DFT results

1. rock salt Zn0.67Mg0.33O with Be on 4.17% of the cation sites, stress-free, one quasi-random Zn30Mg16Be2O48 cell: DFT-r2SCAN (remark: not checked against measurements) lattice parameter a 4.242 Å
2. GaN in the NaCl (B1) structure containing 6.25% magnesium and 2.08% molybdenum on the metal sites, stress-free, one quasi-random Ga44Mg3MoN48 cell: r2SCAN+rVV10 (remark: not checked against measurements) lattice parameter a 4.223 Å
3. polar o-HfO2 co-doped on the cation sublattice with Sc (12.5%) and Mo (6.25%), stress-free, one quasi-random Hf26Sc4Mo2O64 cell: DFT-HSE06 (remark: not checked against measurements) lattice parameter a 5.263 Å, lattice parameter b 5.022 Å, cell parameter c 5.053 Å
4. wurtzite AlN with 25% Fe on the cation sublattice, stress-free, one quasi-random Al36Fe12N48 cell: DFT-PBEsol (remark: not checked against measurements; an electronic state is unsure) lattice parameter a 3.127 Å, cell parameter c 5.004 Å
5. SrTiO3–SrHfO3 perovskite superlattice with (110) orientation, 1 and 3 cation planes in turn, stress-free, space group P21, pseudocubic axes a ≤ b: DFT (LDA) (remark: not checked against measurements) lattice parameter a 3.990 Å, b 3.990 Å, unit-cell edge length c 4.017 Å, V/f.u. 63.93 Å3, mean interoctahedral B–X–B bond angle 158.0 degrees, largest departure of a unit-cell angle from 90° 0.2 degrees
6. GaN in the flat-layer P6_3/mmc-type hexagonal structure (planarity imposed), with Be on 16.7% and Ti on 16.7% of cation sites, stress-free, one quasi-random Ga32Be8Ti8N48 cell: DFT-PBEsol (remark: not checked against measurements) lattice parameter a 3.257 Å, cell parameter c 4.639 Å
7. GaN in the flat-layer P6_3/mmc-type hexagonal structure (planarity imposed), with Mg on 16.7% and Si on 16.7% of cation sites, clamped to the wurtzite phase's (0001) plane at 0% biaxial strain, one quasi-random Ga32Mg8Si8N48 cell: DFT-PBEsol (remark: not checked against measurements) lattice parameter a 3.172 Å, cell parameter c 4.909 Å
8. magnesium-doped HfO2 in the polar Pca2_1 phase, Mg on 6.25% of cation sites with compensating V_O on 3.12% of O sites, (001) film at -2% biaxial strain, one quasi-random Hf30Mg2O62 cell: DFT-PBEsol (remark: not checked against measurements) lattice parameter a 5.099 Å, lattice parameter b 4.923 Å, cell parameter c 5.124 Å
9. Cd-doped layered hexagonal ZnO (25% of cation sites, layers held flat), clamped to the wurtzite phase's (0001) plane at +2% biaxial strain, one quasi-random Zn36Cd12O48 cell: DFT (LDA) (remark: not checked against measurements) lattice parameter a 3.344 Å, cell parameter c 4.760 Å
10. rock salt GaN with Mg on 8.33% of the cation sites and Sn on 8.33% of the cation sites, stress-free, one quasi-random Ga40Mg4Sn4N48 cell: DFT-r2SCAN (remark: not checked against measurements) lattice parameter a 4.264 Å
11. layered hexagonal GaN (layers constrained to be planar) doped with 18.8% Mg on the cation sublattice and charge-compensated by 6.25% vacancies on the N sublattice, stress-free, one quasi-random Ga39Mg9N45 cell: DFT-PBEsol (remark: not checked against measurements) lattice parameter a 3.382 Å, cell parameter c 4.569 Å
12. AlN in the flat-layer P6_3/mmc-type hexagonal structure (planarity imposed), with Ca on 8.33% and Zr on 8.33% of cation sites, clamped to the wurtzite phase's (0001) plane at +2% biaxial strain, one quasi-random Al40Ca4Zr4N48 cell: DFT (LDA) (remark: not checked against measurements) lattice parameter a 3.253 Å, cell parameter c 4.394 Å
13. ZB AlN containing 25% beryllium and 25% zirconium (cation basis), stress-free, one quasi-random Al24Be12Zr12N48 cell: DFT (LDA) (remark: not checked against measurements) lattice parameter a 4.400 Å
14. perovskite BaZrO3 with 1 W for Zr and 1 Ba vacancy in 8 formula units, lowest arrangement found, stress-free, space group R3m, pseudocubic axes a ≤ b ≤ c: DFT-PBEsol (remark: not checked against measurements) lattice parameter a 4.149 Å, b 4.149 Å, unit-cell edge length c 4.149 Å, V/f.u. 71.40 Å3, mean interoctahedral B–X–B bond angle 173.5 degrees, largest departure of a unit-cell angle from 90° 0.1 degrees
15. Ti-doped polar orthorhombic Hf0.25Zr0.75O2 (Pca2₁) with Ti on 3.12% of cation sites, stress-free, one quasi-random Zr24Hf7TiO64 cell: DFT-r2SCAN (remark: not checked against measurements) lattice parameter a 5.276 Å, lattice parameter b 5.052 Å, cell parameter c 5.082 Å
16. GaN in the flat-layer P6_3/mmc-type hexagonal structure (planarity imposed), with Sr on 16.7% and Ge on 16.7% of cation sites, stress-free, one quasi-random Ga32Sr8Ge8N48 cell: DFT (LDA) (remark: not checked against measurements) lattice parameter a 3.439 Å, cell parameter c 4.751 Å
17. O-doped layered hexagonal Al0.75Sc0.25N, held flat, with O on 6.25% of anion sites and 2.08% of cation sites vacant for compensation, clamped to the wurtzite phase's (0001) plane at +1% biaxial strain, one quasi-random Al35Sc12N45O3 cell: DFT (LDA) (remark: not checked against measurements) lattice parameter a 3.235 Å, cell parameter c 4.351 Å
18. rock-salt CaO supercell with 1 of its 16 Ca atoms replaced by Sr, stress-free, space group Im-3m, pseudocubic axes a ≤ b ≤ c: DFT-PBEsol (remark: not checked against measurements) lattice parameter a 4.789 Å, b 4.789 Å, unit-cell edge length c 4.789 Å, V/f.u. 27.46 Å3
19. planar-constrained layered hexagonal phase of AlN with 2.08% of the cations replaced by Si and 2.08% of the anions by C, stress-free, one quasi-random Al47SiCN47 cell: DFT-PBEsol (remark: not checked against measurements) lattice parameter a 3.299 Å, cell parameter c 4.152 Å
20. perovskite SrZrO3 with 1 In for Zr and 1 F for O in 8 formula units, lowest arrangement found, stress-free, space group P1, pseudocubic axes a ≤ b ≤ c: DFT-PBEsol (remark: not checked against measurements) lattice parameter a 4.093 Å, b 4.093 Å, unit-cell edge length c 4.104 Å, V/f.u. 68.74 Å3, mean interoctahedral B–X–B bond angle 154.3 degrees, largest departure of a unit-cell angle from 90° 0.6 degrees
21. perovskite-phase BaTiO3 with Ta occupying 1 of the Ti sites and N occupying 1 of the O sites in 8 formula units, lowest arrangement found, stress-free, space group Cm, pseudocubic axes a ≤ b ≤ c: DFT-PBEsol (remark: not checked against measurements) lattice parameter a 3.994 Å, b 3.994 Å, unit-cell edge length c 4.031 Å, V/f.u. 64.30 Å3, mean interoctahedral B–X–B bond angle 172.7 degrees, largest departure of a unit-cell angle from 90° 0.1 degrees
22. layered hexagonal (held flat) AlN with Mg on 16.7% of the cation sites and Ti on 16.7% of the cation sites, clamped to the wurtzite phase's (0001) plane at +1% biaxial strain, one quasi-random Al32Mg8Ti8N48 cell: DFT-PBEsol (remark: not checked against measurements) lattice parameter a 3.225 Å, cell parameter c 4.355 Å
23. BaTiO3–BaZrO3 perovskite superlattice with (001) orientation, 1 and 1 cation planes in turn, stress-free, space group Amm2, pseudocubic axes a ≤ b: DFT-PBEsol (remark: not checked against measurements; its symmetry isn't settled) lattice parameter a 4.138 Å, b 4.138 Å, unit-cell edge length c 4.032 Å, V/f.u. 69.05 Å3, mean interoctahedral B–X–B bond angle 173.6 degrees, largest departure of a unit-cell angle from 90° 0.4 degrees
24. anatase TiO2:Gd,Ta (1 Gd and 1 Ta at Ti sites, 16-formula-unit cell), lowest arrangement found, stress-free, space group P1, the ideal anatase cell's axes a ≤ b: DFT-PBEsol (remark: not checked against measurements) lattice parameter a 3.802 Å, b 3.804 Å, unit-cell edge length c 9.769 Å, V/f.u. 35.32 Å3, largest departure of a unit-cell angle from 90° 0.5 degrees
25. wurtzite ZnS with 33.3% Ca on the cation sublattice, stress-free, one quasi-random Zn32Ca16S48 cell: DFT-r2SCAN (remark: not checked against measurements) lattice parameter a 4.064 Å, cell parameter c 6.305 Å
26. anatase TiO2:Mg,Sb (1 Mg and 2 Sb at Ti sites, 16-formula-unit cell), lowest arrangement found, stress-free, space group C2, the ideal anatase cell's axes a ≤ b: DFT-PBEsol (remark: not checked against measurements) lattice parameter a 3.799 Å, b 3.799 Å, unit-cell edge length c 9.667 Å, V/f.u. 34.87 Å3
27. GaN in the flat-layer P6_3/mmc-type hexagonal structure (planarity imposed), with Be on 16.7% and Si on 16.7% of cation sites, stress-free, one quasi-random Ga32Be8Si8N48 cell: DFT-r2SCAN (remark: not checked against measurements) lattice parameter a 3.186 Å, cell parameter c 4.730 Å
28. AlN in the flat-layer P6_3/mmc-type hexagonal structure (planarity imposed), with Zn on 8.33% and Ti on 8.33% of cation sites, clamped to the wurtzite phase's (0001) plane at +3% biaxial strain, one quasi-random Al40Zn4Ti4N48 cell: r2SCAN+rVV10 (remark: not checked against measurements) lattice parameter a 3.232 Å, cell parameter c 4.311 Å
29. AlN with 4.17% of anion sites occupied by P, in the layered hexagonal form held flat, stress-free, Al48P2N46 cell: r2SCAN+rVV10 (remark: not checked against measurements) lattice parameter a 3.312 Å, cell parameter c 4.237 Å
30. GaN in the NaCl (B1) structure containing 16.7% magnesium and 8.33% tantalum on the metal sites, stress-free, one quasi-random Ga36Mg8Ta4N48 cell: DFT-PBEsol (remark: not checked against measurements) lattice parameter a 4.268 Å
31. zinc blende ZnO with Li on 16.7% of the cation sites and Ga on 16.7% of the cation sites, stress-free, one quasi-random Zn32Li8Ga8O48 cell: DFT (LDA) (remark: not checked against measurements) lattice parameter a 4.451 Å
32. GaN in the NaCl (B1) structure containing 4.17% lithium and 4.17% tantalum on the metal sites, stress-free, one quasi-random Ga44Li2Ta2N48 cell: DFT (LDA) (remark: not checked against measurements) lattice parameter a 4.198 Å